{"formula": "ordered Ga0.75Al0.25As0.25Sb0.75", "sg": "R3m, No. 160", "case": "neutral V_Ga defect (site 2 of 3), under -1.5% of biaxial strain in the (0001) plane (on the ordered crystal's own axes), 32-atom cell, from the pure elements", "xc": "PBEsol", "remark": "doubtful", "defect formation enthalpy ΔHf [eV]": 1.3}
{"formula": "Heusler GaLiPd2", "sg": "Fm-3m, No. 225", "case": "neutral Pd_Li defect, 32-atom cell, from the pure elements", "xc": "PBEsol", "defect formation enthalpy ΔHf [eV]": 0.9}
{"formula": "ordered Sn0.5Ge0.5O", "sg": "P4/nmm, No. 129", "case": "neutral O_i defect, 32-atom cell, from the pure elements", "xc": "PBE", "remark": "doubtful: it includes the strain energy of another functional's geometry", "defect formation enthalpy ΔHf [eV]": -1.9}
{"formula": "Fe3Ge", "sg": "Pm-3m, No. 221", "case": "neutral N_i defect, 32-atom cell, Fe-rich", "xc": "PET-OMat-S (machine-learned potential)", "defect formation enthalpy ΔHf [eV]": 0.2}
{"formula": "TiW", "sg": "Pm-3m, No. 221", "case": "neutral V_W defect, 32-atom cell, W-rich", "xc": "r2SCAN", "defect formation enthalpy ΔHf [eV]": 1.6}
{"formula": "willemite-II N4Si3", "case": "neutral V_Si defect, 28-atom cell, Si-rich", "xc": "PET-OMat-S+D3(BJ) (machine-learned potential)", "defect formation enthalpy ΔHf [eV]": 10.6}
{"formula": "TiIrSi", "sg": "Pnma", "case": "neutral Si-on-Ir antisite, 24-atom cell, from the pure elements", "xc": "PBEsol", "defect formation enthalpy ΔHf [eV]": 1.6}
{"formula": "ordered InAs0.5P0.5", "sg": "P-4m2, No. 115", "case": "neutral V_As defect, 32-atom cell, from the pure elements", "xc": "PBEsol", "defect formation enthalpy ΔHf [eV]": 2.4}
{"formula": "ordered InSe0.5S0.5", "sg": "R3m, No. 160", "case": "neutral V_S defect, 28-atom cell, from the pure elements", "xc": "optB88-vdW", "remark": "doubtful: it includes the strain energy of another functional's geometry", "defect formation enthalpy ΔHf [eV]": 2.5}
{"formula": "Pt6InSb", "sg": "P4/mmm", "case": "neutral In vacancy, 32-atom cell, from the pure elements", "xc": "PBEsol", "remark": "doubtful: it includes the strain energy of another functional's geometry", "defect formation enthalpy ΔHf [eV]": 3.4}
{"formula": "rutile-type O2Si", "case": "neutral O_i defect, 24-atom cell, O-rich", "xc": "PBE", "defect formation enthalpy ΔHf [eV]": 5.5}
{"formula": "ordered InP0.75As0.25", "sg": "R-3m, No. 166", "case": "neutral P_In defect (next to 6 P), 32-atom cell, from the pure elements", "xc": "PBEsol", "defect formation enthalpy ΔHf [eV]": 0.5}
{"formula": "LiNiO7P2", "sg": "C2, No. 5", "case": "neutral Li_P defect, 33-atom cell, from the pure elements", "xc": "PBEsol", "defect formation enthalpy ΔHf [eV]": 7.6}
{"formula": "FeGeSc", "sg": "P31m, No. 157", "case": "neutral V_Ge defect (next to 3 Fe and 6 Sc), 27-atom cell, from the pure elements", "xc": "r2SCAN", "remark": "doubtful: it includes the strain energy of another functional's geometry", "defect formation enthalpy ΔHf [eV]": 3.5}
{"formula": "Ge7Si", "sg": "Amm2", "case": "neutral Ge-on-Si antisite, 32-atom cell, Ge-rich", "xc": "SevenNet-l3i5 (machine-learned potential)", "defect formation enthalpy ΔHf [eV]": 0.0}
{"formula": "Hg3SeTe2", "sg": "P3m1", "case": "neutral Hg-on-Te antisite (site 2 of 2), 24-atom cell, from the pure elements", "xc": "PBE+D3(BJ)", "defect formation enthalpy ΔHf [eV]": 2.4}
{"formula": "PtPdSi", "sg": "I-4m2", "case": "neutral Pd vacancy, 24-atom cell, from the pure elements", "xc": "AM05", "remark": "doubtful: it includes the strain energy of another functional's geometry", "defect formation enthalpy ΔHf [eV]": 1.9}
{"formula": "AsIn", "case": "neutral As_In defect, 32-atom cell, In-rich", "xc": "SevenNet-0+D3(BJ) (machine-learned potential)", "defect formation enthalpy ΔHf [eV]": 1.4}
{"formula": "CuInSSe", "sg": "Pmm2", "case": "neutral Cu vacancy, 32-atom cell, from the pure elements", "xc": "SevenNet-0 (machine-learned potential)", "defect formation enthalpy ΔHf [eV]": 0.3}
{"formula": "AuCu3-type In3Sc", "sg": "Pm-3m, No. 221", "case": "neutral In_Sc defect, 32-atom cell, Sc-rich", "xc": "PBEsol", "defect formation enthalpy ΔHf [eV]": 2.9}
{"formula": "Bi2InSbTe6", "case": "neutral Sb_Te defect (next to 1 Bi and 2 In) in a sheet, 20-atom cell, from the pure elements", "xc": "PBE", "remark": "doubtful", "defect formation enthalpy ΔHf [eV]": 1.2}
{"formula": "SiWZr", "sg": "P31m, No. 157", "case": "neutral Zr_W defect, 27-atom cell, from the pure elements", "xc": "vdW-DF", "remark": "doubtful: it includes the strain energy of another functional's geometry", "defect formation enthalpy ΔHf [eV]": 0.0}
{"formula": "CuAl4", "sg": "Immm", "case": "neutral Al vacancy (next to 11 Al and 1 Cu), 35-atom cell, Al-rich", "xc": "PBEsol", "defect formation enthalpy ΔHf [eV]": 0.6}
{"formula": "B2NP", "sg": "R3m", "case": "neutral P-on-B antisite (next to 3 N and 1 P), 28-atom cell, from the pure elements", "xc": "PBE", "defect formation enthalpy ΔHf [eV]": 2.3}
{"formula": "ordered CuIn0.5Al1.5", "sg": "Fmm2, No. 42", "case": "neutral In_Cu defect, 36-atom cell, from the pure elements", "xc": "optB88-vdW", "remark": "doubtful: it includes the strain energy of another functional's geometry", "defect formation enthalpy ΔHf [eV]": 1.7}
{"formula": "ordered In0.25Ga0.25Al0.5N", "sg": "Cm, No. 8", "case": "neutral V_Ga defect (site 2 of 2), 32-atom cell, from the pure elements", "xc": "MACE-MPA-0 (machine-learned potential)", "defect formation enthalpy ΔHf [eV]": 6.9}
{"formula": "Al6N8SiZn", "sg": "Pm, No. 6", "case": "neutral V_Al defect (site 1 of 4), 32-atom cell, from the pure elements", "xc": "r2SCAN", "defect formation enthalpy ΔHf [eV]": 9.2}
{"formula": "In2O6Zn3", "sg": "R3m, No. 160", "case": "neutral V_O defect (site 6 of 6), 33-atom cell, from the pure elements", "xc": "r2SCAN", "remark": "doubtful: it includes the strain energy of another functional's geometry", "defect formation enthalpy ΔHf [eV]": 4.5}
{"formula": "ordered Hf0.5Zr0.5SSe", "sg": "Pm, No. 6", "case": "neutral H_i defect, 24-atom cell, from the pure elements", "xc": "r2SCAN+D3(BJ)", "defect formation enthalpy ΔHf [eV]": 0.9}
{"formula": "m-GaTe", "case": "neutral Ga_Te defect (site 2 of 3), 36-atom cell, Ga-rich", "xc": "MACE-MPA-0+D3(BJ) (machine-learned potential)", "defect formation enthalpy ΔHf [eV]": 1.0}
{"formula": "ordered In0.5Ga0.5AlO3", "sg": "R3, No. 146", "case": "neutral V_In defect, 40-atom cell, from the pure elements", "xc": "PBEsol", "defect formation enthalpy ΔHf [eV]": 8.0}
{"formula": "Ag7CuO4", "sg": "R-3m, No. 166", "case": "neutral V_Ag defect (site 3 of 3), 24-atom cell, from the pure elements", "xc": "PBEsol", "defect formation enthalpy ΔHf [eV]": 0.5}